C1 Si1 (space group P6₃mc), 4H, uniaxial tensile stress along [0001] by r2SCAN meta-GGA (remark: not checked against measurements) -> engineering strain at the peak of the tensile stress–strain curve 15 %
gas-phase ion-pair formation e⁻ + SnMe3(SiH3) → SnMe2(SiH3)⁺ + CH3⁻ + e⁻ by B2GP-PLYP-D3(BJ)//ωB97X-D3(BJ) (remark: not checked against measurements) -> thermochemical threshold E_th(0 K) 9.27 eV
gas-phase dissociative electron attachment e⁻ + ZnMe(OtBu) → Zn(OtBu)⁻ + CH3 by B2GP-PLYP-D3(BJ)//ωB97X-D3(BJ) (remark: not checked against measurements) -> thermochemical threshold E_th(0 K) 1.52 eV
gas-phase dissociative ionization e⁻ + Ni(NMe2) → Ni + NMe2⁺ + 2 e⁻ by PBE0-D3(BJ)//ωB97X-D3(BJ) (remark: not checked against measurements; the double hybrid and the other functionals disagree; a ground state's spin is unsure; the ion is taken intact, though it has a lower isomer) -> thermochemical threshold E_th(0 K) 10.77 eV
low-density amorphous SiO₂, one Ar atom, guest stationary in the most stable position of one cell, its centre 3.45 Å from the nearest atom of the empty glass, nearest guest–host pair Ar–O at 3.46 Å by r2SCAN+rVV10 (remark: the glass is a bond-switching model) -> Ar Bader charge 0.00 e, greatest distance moved by any atom of the glass 0.03 Å, glass strain energy 0.00 eV
isolated Sc atom on suspended single-layer h-BN containing a hexavacancy whose 6 edge atoms are each passivated by one H by HSE06+rVV10 on r2SCAN+rVV10 geometries (remark: the same calculation in r2SCAN+rVV10 missed its lab check) -> binding strength at the deepest site, measured from the isolated atom (positive if bound) 0.52 eV, relative energy of the permeation transition state (reference: isolated atom) 0.17 eV, energy at the most stable site relative to an adatom on the pristine sheet -0.24 eV, energy of the penetration transition state referenced to the adatom on the pristine sheet 0.46 eV
bare TiN(100), reaction Hf(NO3)4 → HfN3O9* + NO3* (in which further bonds part too), 1.16 nm² cell by r2SCAN+rVV10 (remark: not checked against measurements; other bonds change too) -> ΔE_rxn (separated reactants → adsorbed products) -8.18 eV
O interstitial in amorphous In-Ga-Zn-O (In:Ga:Zn = 4:1:1), at a site where it rests at charge 0 as a peroxide ion, with O bonded to In at 2.22 Å, In at 2.30 Å, In at 2.30 Å, and O bonded to In at 2.16 Å, In at 2.17 Å, Fermi level at the conduction band minimum, against ½O2 by HISS (remark: a learned potential made the glass; not checked against measurements, and a related check on crystals missed; one site in one model; includes a lasting rearrangement of the glass) -> E_f (q = 0) 0.56 eV, E_f (q = -2) -1.68 eV
electron-impact fragmentation of AsO(OH)₂ gas into the positive ion AsO(OH)⁺ and the negative ion OH⁻ by B2GP-PLYP-D3(BJ)//ωB97X-D3(BJ) (remark: not checked against measurements) -> thermochemical threshold E_th(0 K) 10.30 eV
loss of SiH₃ from Al(SiH₃)Cl₂ to give AlCl₂ in the gas phase by ωB97M-V//ωB97X-D3(BJ) (remark: not checked against measurements) -> ΔE_diss(0 K) 3.07 eV
Al(CH₃CH(CH₂)CH₃)F(ad) dissociation to AlF(ad) + CH₃CH(CH₂)CH₃(ad) over Al₃Ta(110) with Al termination by rev-vdW-DF2 (remark: this method puts whole depositions too far uphill) -> ΔE of reaction with adsorbates at infinite separation 0.82 eV
aluminum and tantalum co-doped HfO₂, monoclinic P21/c polymorph, 12.5% and 12.5% of cation sites respectively, zero external stress, random alloy modelled by one Hf₂₄Al₄Ta₄O₆₄ SQS by HSE06 on r2SCAN+rVV10 geometries (remark: not checked against measurements) -> highest occupied level relative to that of the polar Pca2_1 phase, aligned at the anions 0.03 eV, conduction-band offset relative to the polar Pca21 phase (anion-aligned) -0.27 eV
Cl dopant at the O site of amorphous In-Zn-O with cation ratio In:Zn = 1:5, O site originally coordinated by four Zn atoms at 1.94, 1.94, 2.03 and 2.14 Å by HISS (remark: a learned potential made the glass; not checked against measurements; one site in one model; includes a lasting rearrangement of the glass) -> transition level (1+/1−) below E_c -0.95 eV
low-density amorphous structure of InGaZnO₄ at 4.75 grams per cubic centimetre, O atom (bonded to 1 In and 3 Zn at 1.90 to 2.15 Å), quenched structure 2, no defects by r2SCAN with semicore states (remark: such values missed their lab check; a learned potential made the glass) -> nuclear quadrupole coupling constant C_Q of ¹⁷O 1.39 MHz
Si–H oxidation reaction between Si(OH)₃-H and H₂O₂ in water, reactants plus 3 explicit H2O, etchant conc. 1 M, multistep oxidative route by ωB97M-V/SMD//B3LYP-D4 (remark: this method missed its lab check) -> free energy of the pre-reaction complex with respect to the isolated reactants at 25 °C 19.0 kJ mol⁻¹, Gibbs free energy of the first transition state (Si-O bond formation and H transfer) relative to the separated reactants at 25 °C 76.4 kJ mol⁻¹, ΔG(INT) vs. separated reactants (adduct, 25 °C) 75.1 kJ mol⁻¹, TS2 free energy relative to the sum of the isolated reactants (H-O forms as Si-H and O-O break with H transfer, T = 25 °C) 128.3 kJ mol⁻¹, product-complex free energy at 25 °C, referenced to the free reactants -433.7 kJ mol⁻¹
dissociative electron capture by gaseous BFI₂ to give BI₂ + F⁻ by PBE0-D3(BJ)//ωB97X-D3(BJ) (remark: not checked against measurements) -> thermochemical threshold E_th(0 K) 3.50 eV
wurtzite AlN alloyed with Zn and Si at 4.17% and 4.17% of the cation sites, respectively, zero external stress, random alloy modelled by one Al₄₄Zn₂Si₂N₄₈ SQS by r2SCAN+rVV10 (remark: this method missed its lab check) -> kt2 (electromechanical coupling) 6.2 %
wurtzite AlN alloyed with Zn and Ti at 8.33% and 8.33% of the cation sites, respectively, zero external stress, random alloy modelled by one Al₄₀Zn₄Ti₄N₄₈ SQS by GGA-PBEsol -> static dielectric constant perpendicular to c at fixed strain 9.34, ε_∥(0) for E ∥ c at fixed strain 12.30
polar tetragonal (P4mm) BaTiO₃(001) slab between the (001) faces of two short-circuited platinum electrodes, 17 cation planes thick, ending in TiO2, fcc Pt strained to fit the film, abrupt single-domain model by r2SCAN+rVV10 (remark: the same calculation in HSE06 missed its lab check; carriers spilled into the film in r2SCAN+rVV10, so barriers and fields reflect a pinned band edge, not the interface) -> electron SBH at the interface on the tail side of the polarization vector 0.31 eV, n-type SBH (polarization into the interface) -0.29 eV, p-type SBH (polarization away from the interface) 1.90 eV, hole Schottky barrier height with polarization pointing toward the interface 2.50 eV
atomic H adsorbed on Si(111), with one H on each top Si atom, coverage 0.87 per nm², reacted: H2 (with H from the surface, unbound) by HSE06-D3//r2SCAN+rVV10 (remark: not checked against measurements; other products may be lower) -> energy of reactive adsorption from the gas phase, negative for exothermic adsorption -1.15 eV
clean copper (111) surface, reaction BuCN → C5H8N* + H* (by C-H scission; BuCN = pentanenitrile), in-plane cell area 0.88 nm², pressure of the gas 10 Pa by transition-state theory on rev-vdW-DF2//r2SCAN+rVV10 (remark: this method missed its lab check on sticking probabilities) -> Arrhenius activation energy for reaction from the adsorbed state (250 °C) 1.06 eV, log10 of the first-order rate constant for reaction of the adsorbed species, in s⁻¹, at 250 °C 3.0, decadic logarithm of the reverse reaction rate constant, k in s⁻¹, at 250 °C 9.6, log10 of the reactive sticking probability at 250 °C -8.2
CsCl-structured NiAl(110) on both sides of 12.1 F atoms per square nanometre, lower layer first, close-packed rows parallel by RPBE (remark: the same calculation in r2SCAN missed its lab check; an idealized interface; the parted faces rebuild; a lower structure may exist) -> interface-stack work of separation, weakest plane 0.62 J/m²
α-Al2O3 (space group R-3c), interstitial As, charge +3, no free-carrier scattering, 1e20 defects/cm³ by r2SCAN + T-matrix and Boltzmann transport (remark: this method missed its lab check on dopants that give free carriers; the defect's scattering is probably a little low) -> average inverse relaxation time for phonon-defect scattering at 2 THz (force-constant change ΔK only) 1.4 ns⁻¹, average inverse relaxation time for phonon-defect scattering at 3 THz (force-constant change ΔK only) 7.3 ns⁻¹, average inverse relaxation time for phonon-defect scattering at 4 THz (force-constant change ΔK only) 29 ns⁻¹, average inverse relaxation time for phonon-defect scattering at 6 THz (force-constant change ΔK only) 310 ns⁻¹, average inverse relaxation time for phonon-defect scattering at 8 THz (force-constant change ΔK only) 330 ns⁻¹, average inverse relaxation time for phonon-defect scattering at 12 THz (force-constant change ΔK only) 280 ns⁻¹
perovskite CaTiO₃ with 2 Ga substituting for Ti and 1 O vacancy per 8 formula units, lowest-energy configuration found, zero stress, space group Pm, pseudocubic axes with a ≤ b ≤ c by DFT-LDA (remark: the same calculation in r2SCAN+rVV10 missed its lab check; the cell is polar, so this may be a frozen ferroelectric's response) -> soft-mode frequency along the a axis 120 cm^-1, soft-mode frequency along the b axis 139 cm^-1, soft-mode frequency along the c axis 102 cm^-1, relative contribution of the soft mode to the lattice dielectric constant along a 0.15, soft-mode fraction of the ionic dielectric constant along b 0.15, c-axis soft-mode contribution normalized to the c-axis ionic dielectric constant 0.29
a free-standing (-111) film of 8 cation layers cut from monoclinic (P21/c) ZrO2, with 4 H2O taken up on each face per 44 Å² cell by r2SCAN+rVV10 (remark: not checked against measurements) -> ΔE vs. bulk m-phase (P21/c) and free H₂O at 0 K -68.5 meV per cation
cubic Sc₂O₃, Cr_Sc, Wyckoff 8a site, 6-fold coordinated by O, mean neighbour distance 2.12 Å by r2SCAN with HSE06 band edges (remark: this method missed its lab check) -> lowest stable defect charge state -1 e
gas-phase reaction [InMe2(OH)]2 → 2 InMe2(OH) by a collision-limit estimate on r2SCAN-D4//PBE0-D3(BJ) (remark: not checked against measurements) -> common logarithm of an upper bound on the high-pressure-limit rate constant in s⁻¹ at 200 °C -2.2, common logarithm of an upper bound on the high-pressure-limit rate constant in s⁻¹ at 300 °C 1.7, common logarithm of an upper bound on the high-pressure-limit rate constant in s⁻¹ at 400 °C 4.4
perovskite SrTiO₃ with 5 Ti replaced by Sn in a supercell of 8 formula units, stress-free P1 structure, one SQS configuration, axes of the pseudocubic cell with a ≤ b ≤ c by r2SCAN+rVV10 (remark: this method missed its lab check; the cell is polar, so this may be a frozen ferroelectric's response; its symmetry isn't settled; omits the quantum motion that keeps real SrTiO3 non-polar) -> soft-mode frequency along the a axis 215 cm^-1, soft-mode frequency along the b axis 95 cm^-1, soft-mode frequency along the c axis 240 cm^-1, relative contribution of the soft mode to the lattice dielectric constant along a 0.14, soft-mode fraction of the ionic dielectric constant along b 0.10, c-axis soft-mode contribution normalized to the c-axis ionic dielectric constant 0.09
GaN (space group P63mc), interstitial Cu at the inversion domain boundary of the type IDB* on (10-10), charge +1 by r2SCAN meta-GGA (remark: not checked against measurements) -> minimum segregation energy over the fault sites (E_seg < 0 when bound) -1.018 eV
bare Pt(111), reaction RuO4 → RuO3* + O*, 1.07 nm² cell, gas at 10 Pa by transition-state theory on r2SCAN+rVV10 (remark: this method missed its lab check on sticking probabilities; a structure isn't fully relaxed) -> Arrhenius activation energy for reaction from the adsorbed state (250 °C) 0.59 eV, log₁₀ of the Arrhenius prefactor for the surface reaction starting from the adsorbed state, in s⁻¹, at 250 °C 12.4, log10 of the first-order rate constant for reaction of the adsorbed species, in s⁻¹, at 250 °C 6.6
amorphous In-Zn mixed oxide with a molar In-to-Zn ratio of 1:1, In atom (neighbours O at 2.09, 2.17, 2.21 and 2.26 Å; nearest metal Zn at 3.01 Å; 2.01 Å from the defect) with the most spin in its sphere at an O vacancy (charge +1; the missing O was bonded to 2 In and 1 Zn; nearest metals In at 2.0 Å, Zn at 2.1 Å, In at 2.2 Å, In at 3.1 Å and In at 3.3 Å) by HSE06 on r2SCAN geometries (remark: not checked against measurements; a learned potential made the glass; it may ionize in a larger cell; this method's Ga and In couplings were 30 to 70% too small in two measured radicals; the isotropic part lacks core polarization; this form is never the stable one in HSE06) -> ¹¹⁵In isotropic hyperfine coupling constant 3490 MHz, principal ¹¹⁵In hyperfine coupling constant of least magnitude 3398 MHz, principal hyperfine parameter A_ii of ¹¹⁵In (second largest in magnitude) 3402 MHz, ¹¹⁵In hyperfine coupling tensor principal component (largest in magnitude) 3670 MHz
B-Ta₂O₅, Sc_Ta by HSE06 hybrid DFT (remark: less sure for a partly filled d or f shell; the host's gap is unsure) -> transition level (0/2−) above E_v 1.17 eV, transition level (0/2−) below E_c 3.59 eV